First-principles data

r2SCAN predicts that WHfO4 [C2/m] has a mean distance from Hf to its 6 nearest neighbours of 2.095 Å.

r²SCAN+rVV10 predicts that Re2HfS3Se2Te [Cm] has a mean distance from Hf to its 6 nearest neighbours of 2.586 Å and a mean distance from Re to its 6 nearest neighbours of 2.501 Å.

HSE06 predicts that ordered Hf0.75Ti0.25O2 [Immm] has a mean distance from Hf to its 6 nearest neighbours of 2.082 Å.

r2SCAN gives Sn2HfSiO8 [Immm] a mean distance from Hf to its 6 nearest neighbours of 2.065 Å.

r2SCAN predicts that HfZr3P3O [Immm] has a mean distance from Hf to its 6 nearest neighbours of 2.559 Å.

HSE06 predicts that Zr2HfMn2S8 [C2/m] has a mean distance from Hf to its 6 nearest neighbours of 2.533 Å.

HSE06+D3 predicts that HfZr2S3Se3 [Cm] has a mean distance from Hf to its 6 nearest neighbours of 2.582 Å and a mean distance from Zr to its 6 nearest neighbours of 2.627 Å.

r²SCAN+D3(BJ) predicts that Hf5SSe9 [Cm] has a mean distance from Hf to its 6 nearest neighbours of 2.649 Å.